Task: estimate the r2SCAN on HSE06 geometries result for a selenium atom occupying an oxygen lattice site (Se_O) in c-In2O3 (charge +1, spin 1/2, about C1 symmetry, nucleus: Se with 1 O at 2.36 Å and 4 In at 2.42 to 2.90 Å, part of the defect and with the most spin) (remark: this charge is never the stable one; the isotropic part lacks core polarization; in a test radical the isotropic part was over 25% off the all-electron value).
Answer: ⁷⁷Se isotropic hyperfine constant a_iso 393 MHz and ⁷⁷Se dipolar hyperfine constant T (A∥ = A_iso + 2T) 216 MHz